First-principles data

We ran LAK on r2SCAN geometries on an O atom (bonded to 1 In and 2 Ga; 2.78 Å from the defect) at an O vacancy (charge +2; the missing O was bonded to 3 Ga; nearest metals Ga at 1.7 Å, Ga at 2.1 Å, Ga at 2.2 Å, Ga at 2.5 Å and Ga at 3.3 Å) in In-Ga-O in the amorphous phase (In:Ga at. ratio 1:5) (remark: such values missed their lab check; a learned potential made the glass) and found that its ¹⁷O NMR quadrupolar coupling parameter C_Q is 5.00 MHz. When a parallel bilayer of GaSe-type AlSe on ZrS2 sliding from AbC AbbA to AbC BccB stacking (sites lettered from the bottom, anions in capitals, strained to a common lattice) is calculated with optB86b-vdW (remark: not checked against measurements), the cell parameter a is 3.702 Å, the change in the potential step ΔV = V(vacuum above) − V(vacuum below) is -36.0 mV and the switchable 2D polarization (half the absolute change in out-of-plane dipole moment per unit area) is 0.160 pC/m.